clean AlN(10-10), Si atom (bonded to 2 H and 2 I, and to N of the surface) of intact adsorbed SiH2I2, coverage 1.08 per nm²; r2SCAN+rVV10 (remark: at best metastable, as a reacted form is lower); smallest bonded Si–H distance 1.47 Å; largest bond length d(Si–H) 1.70 Å; smallest bonded Si–I distance 2.49 Å; largest bond length d(Si–I) 2.84 Å; d(Si–N_surf) 1.73 Å; height relative to the topmost heavy atom of the surface before adsorption 1.8 Å
uncovered (111) face of aluminum, Si atom (in SiH3; bonded to 3 H, and to Al of the surface) of the adsorbed product of the step SiH4 → SiH3* + H*, coverage 0.91 per nm²; r2SCAN+rVV10 (remark: the product may have lower forms); smallest bonded Si–H distance 1.49 Å; largest bond length d(Si–H) 1.50 Å; d(Si–Al_surf) 2.50 Å; height relative to the topmost heavy atom of the surface before adsorption 2.7 Å
bare TiN(100), Si atom (in SiH3; bonded to 3 H, and to 2 Ti of the surface) of the adsorbed product of the step SiH4 → SiH3* + H*, coverage 0.86 per nm²; r2SCAN+rVV10 (remark: the program warned about the relaxation's electronic state; the product may have lower forms); smallest bonded Si–H distance 1.50 Å; largest bond length d(Si–H) 1.57 Å; minimum Si–Ti bond distance to the substrate 2.63 Å; maximum bond length r<sub>max</sub>(Si–Ti_surf) 3.02 Å; height relative to the topmost heavy atom of the surface before adsorption 2.4 Å
hydroxylated hexagonal La<sub>2</sub>O<sub>3</sub>(0001) with a surface OH concentration of 10.0 × 10¹⁴ cm⁻², Si atom (in SiH3; bonded to 3 H, and to O of the surface) of the adsorbed product of the step O-H* + SiH3(NiPr2) → O-SiH3* + HNiPr2, coverage 0.83 per nm²; r2SCAN+rVV10 (remark: one of several forms of this termination; the surface is metastable, as it has a lower form; the product may have lower forms); smallest bonded Si–H distance 1.49 Å; largest bond length d(Si–H) 1.51 Å; d(Si–O_surf) 1.60 Å; height relative to the topmost heavy atom of the surface before adsorption 1.4 Å